First-principles data

When hexagonal WGdB in #189 is calculated with r2SCAN meta-GGA, the net spin moment is 0.00 Bohr magnetons per atom.
We ran r2SCAN meta-GGA on rhombohedral silver orthovanadate in #161 and found that its ρ_calc is 6.36 g/cm^3, its energy relative to competing phases is 31 meV/atom and its cohesive energy is 4.31 eV atom⁻¹.
We ran r2SCAN+rVV10 on anti-La2O3-type magnesium nitride and found that its ρ_calc is 2.95 g/cm^3, its energy relative to competing phases is 127 meV/atom and its cohesive energy is 3.84 eV atom⁻¹. When Mg3N2 (Ia-3) is measured, the density is 2.712 g/cm³ (298 K) and the cohesive energy is 442.96 kcal/mol (enthalpy of atomisation at 298.15 K).
We ran GGA-PBE on tetragonal Ru2LaSi2 in #139 and found that its E_f is -0.87 eV atom⁻¹.
We ran HSE06 hybrid DFT on SnGeF8 in Cmmm and found that its calculated direct gap Eg^dir is 5.98 eV.
When orthorhombic Mg8CaO9 in #71 is calculated with r2SCAN meta-GGA, the E_f is -2.95 eV atom⁻¹.
We ran r2SCAN meta-GGA on hexagonal Os3Zr3SiB2 in #189 and found that its ρ_calc is 11.53 g/cm^3, its energy relative to competing phases is 89 meV/atom, its cohesive energy is 7.21 eV atom⁻¹ and its density of states at the Fermi energy is 0.31 per eV per atom.
We ran r2SCAN meta-GGA on orthorhombic Ru2YB2 in #70 and found that its bulk elastic modulus is 191 GPa.